surface reaction IrF6* + Si* ⟶ IrF5* + SiF* on the Ir(211) slab by optB88-vdW//rev-vdW-DF2 (remark: the same calculation in rev-vdW-DF2 missed its lab check) → reaction barrier referenced to the separately adsorbed reactants 0.30 eV
MoF6* + AlH3* → MoF5* + AlH3F* on Mo(110) by r2SCAN+rVV10//rev-vdW-DF2 (remark: the same calculation in rev-vdW-DF2 missed its lab check; an adsorbed state has a lower form, perhaps behind a barrier; only an estimate, as no saddle converged; a reactant or product has no intact minimum; further bonds break past the saddle) → reaction barrier referenced to the separately adsorbed reactants 1.38 eV
the reaction CH3CNC* + O* → CH2CNC* + OH* on Rh(111) by optB88-vdW//rev-vdW-DF2 (remark: the same calculation in rev-vdW-DF2 missed its lab check) → reaction barrier referenced to the separately adsorbed reactants 1.14 eV
elementary step cyclo[C(CHCH)CHCHCHCHCH]* + O* -> cyclo[C(CHC)CHCHCHCHCH]* + OH* on the Ru(0001) surface by optB88-vdW//rev-vdW-DF2 (remark: the same calculation in rev-vdW-DF2 missed its lab check) → reaction barrier referenced to the separately adsorbed reactants 1.50 eV